First-principles data

Task: estimate the DFT-r2SCAN result for Sb substituting for Si (Sb_Si) in trigonal ordered Ba0.5Ca0.5CuSi in P-3m1, no. 164 (1/8 substitution) (remark: doubtful).
Answer: energy of substitution -1.1 eV

Q: What does optB88-vdW give for trigonal Sn3Ge4C in P3m1, no. 156?
A: The electronic DOS in a window of about ±0.4 eV centered on the Fermi energy is 0.159 states/eV per atom.

Task: estimate the DFT-HSE06 result for Ge substituting for P (Ge_P) (site 1 of 2) in triclinic MgSb2P2O10 in P1, no. 1 (1/6 substitution).
Answer: energy of substitution 3.9 eV

Task: estimate the PET-OMAD-S (machine-learned potential) result for orthorhombic ordered Ba1.5Sr1.5Mg in Immm, no. 71.
Answer: frequency of the lowest Γ-point optical mode (negative values denote imaginary frequencies) 49.11 1/cm

Q: What does DFT-r2SCAN give for a (11-20) slab of trigonal PdLiRbF6 in P312, no. 149 (5.2 Å thick film)?
A: The ionization potential (IP) is 8.1 eV.

Task: estimate the optB88-vdW result for a sheet of HfSnPtS6 in P312 (4 layers) (remark: doubtful: the cell may not be fully relaxed).
Answer: calculated direct gap Eg,dir 1.391 eV

Q: What does mBEEF give for Cl substituting for Te (Cl_Te) in hexagonal Sc3Sb2Te in P6_3/mmc, no. 194 (1/6 substitution)?
A: The electronic DOS in a window of about ±0.4 eV centered on the Fermi energy is 0.450 states/eV per atom.

Q: What does BEEF-vdW give for Fe substituting for Ni (Fe_Ni) (next to 4 Ir and 8 Ni) in tetragonal CuNi6Ir in P4/mmm, no. 123 (1/24 substitution)?
A: The electronic DOS in a window of about ±0.4 eV centered on the Fermi energy is 1.338 states/eV per atom, the electron spin polarization in an energy window around EF is -27.42 % and the largest single-site spin moment (m_max) is 2.548 μB.

Q: What does DFT-PBEsol give for a neutral Mg-on-Sn antisite (Mg_Sn) in tetragonal SnYMg2N in P4/mmm, no. 123 (calculated in a cell of 30 atoms)?
A: The electronic DOS in a window of about ±0.4 eV centered on the Fermi energy is 0.175 states/eV per atom.

Task: estimate the DFT-r2SCAN result for Bi substituting for Mg in MgCu2O3 in Pmmn (1 in 8).
Answer: electronic DOS in a window of about ±0.4 eV centered on the Fermi energy 0.367 states/eV per atom

Task: estimate the vdW-DF2 result for Ti5Ni6Al in Immm (remark: doubtful: it includes the strain energy of another functional's geometry).
Answer: E_form -0.4 eV atom⁻¹

Q: What does RS-DDH give for a neutral Ga-on-In antisite (Ga_In) in tetragonal ordered In0.25Ga0.75P0.5As0.5 in P-4m2, no. 115 (calculated in a cell of 32 atoms)?
A: The calculated largest energy gap near the Fermi level is 1.272 eV and the calculated E_LUMO − E_HOMO is 1.272 eV.